Simulation summary

At the r²SCAN level, CoCrY2Si2C in #8 shows a plasma frequency of 1.78 eV, a root mean square (RMS) electron velocity on the Fermi surface of 2.21 ×10⁵ m/s, an interconnect figure of merit ρλ of 40.0 ×10⁻¹⁶ Ω m², an ωp,min of 1.38 eV, a Drude plasma energy (maximum over directions) of 2.20 eV and a ρλ product along the best axis of 26.6 ×10⁻¹⁶ Ω m². According to r²SCAN, MoRh2Pt2 in C2/m has a plasma frequency of 4.90 eV, a root mean square (RMS) electron velocity on the Fermi surface of 3.59 ×10⁵ m/s, an interconnect figure of merit ρλ of 7.95 ×10⁻¹⁶ Ω m², an ωp,min of 4.45 eV, a Drude plasma energy (maximum over directions) of 5.21 eV and a ρλ product along the best axis of 7.14 ×10⁻¹⁶ Ω m². At the r²SCAN level, Zn8NiSc3 in #160 shows a plasma frequency of 3.23 eV, a root mean square (RMS) electron velocity on the Fermi surface of 3.52 ×10⁵ m/s, an interconnect figure of merit ρλ of 17.8 ×10⁻¹⁶ Ω m², an ωp,min of 3.05 eV, a Drude plasma energy (maximum over directions) of 3.32 eV and a ρλ product along the best axis of 17.1 ×10⁻¹⁶ Ω m². According to r²SCAN, ordered Ga0.625Al0.375 in #12 has a plasma frequency of 11.18 eV, a root mean square (RMS) electron velocity on the Fermi surface of 14.9 ×10⁵ m/s, an interconnect figure of merit ρλ of 6.15 ×10⁻¹⁶ Ω m², an ωp,min of 10.66 eV, a Drude plasma energy (maximum over directions) of 11.54 eV and a ρλ product along the best axis of 5.87 ×10⁻¹⁶ Ω m².